DFT results

| crystal | case | method | remark | result |
|---|---|---|---|---|
| a-SiO₂ (1 OH per 6 Si, Si₃₆O₇₅H₆ supercell) | one triplet O2 molecule, permeation bottleneck of one glass cell, within a ring comprising 7 silicon and 7 oxygen atoms, nearest atom of the undisturbed matrix 2.12 Å from the centre, shortest contact 2.20 Å, O to H | r2SCAN+rVV10 | not checked against measurements; the glass is a bond-switching model; the search can miss sites where the gas takes an electron or reacts | ETS − E_gas for permeation (TS: highest point of the easiest path through the glass, gas: free-gas reference state) 0.96 eV; energy barrier for diffusion along the easiest path through the glass (highest point minus lowest-energy site) 1.25 eV; ΔZPE (permeation barrier) 0.05 eV |
| amorphous Si₄₂C₁₀O₆₄ cell representing H-free SiOC with 9 at.% C | one H2O molecule | r2SCAN+rVV10 | not checked against measurements; the glass is a bond-switching model; for the intact gas, which may also react with the glass; in some cells the gas only turns or shifts at the saddle, or the top is approximate, as no saddle converged | median Ea for permeation (highest transition state on the easiest route through the glass vs. the free gas, n = 5 cells) -0.01 eV; zero-point-corrected permeation barrier (maximum along the most favorable pathway through the glass, referenced to the isolated gas-phase species, median of 5 simulation cells) 0.08 eV; energy barrier for diffusion along the easiest path through the glass (highest point minus lowest-energy site, median of 5 supercells) 0.84 eV; E_top − E_site for diffusion, ZPE included (highest point of the easiest path through the glass above the lowest-energy site, 5-cell median) 0.81 eV |